crystal  symmetry  system  functional  result
Ca<sub>5</sub>Ag<sub>4</sub>Zn  -  (101)-oriented slab, film thickness ~7 Å, {510}-oriented with respect to the parent cubic axes  HISS+SOC  E<sub>vac</sub> − E<sub>F</sub> 3.18 eV
Ti3Ge  Cmcm  -  MACE-MPA-0 (machine-learned potential)  VRH shear modulus G 53.36 GPa; E<sub>Hill</sub> 141.9 GPa; ν<sub>VRH</sub> 0.330; speed of sound (longitudinal, polycrystalline) 6.110 km s⁻¹; v<sub>t</sub> (polycrystal) 3.080 km s⁻¹; Debye temperature derived from elastic moduli 408.4 K
TaNb<sub>2</sub>C<sub>3</sub>  P4/nmm  -  PBEsol  electronic DOS in a window of about ±0.4 eV centered on the Fermi energy 0.338 states/eV per atom; VRH shear modulus G 221.8 GPa; E<sub>Hill</sub> 542.9 GPa; single-crystal elastic constant C11 605.3 GPa; single-crystal elastic constant C12 259.1 GPa; single-crystal elastic constant C13 120.5 GPa
CaY<sub>2</sub>Cu  P4/mmm  -  HSE06  electronic DOS in a window of about ±0.2 eV centered on the Fermi energy 0.624 states/eV per atom; ⟨v<sub>F</sub>⟩ 3.787 10⁵ m/s